First-principles data

MgZnSi2Sb2P2 [C2] was studied in HISS (remark: doubtful: it includes the strain energy of another functional's geometry), where its energy of mixing from MgZnSi2P4 and MgZnSi2Sb4 in the I-4 structure equals 65.55 meV/atom.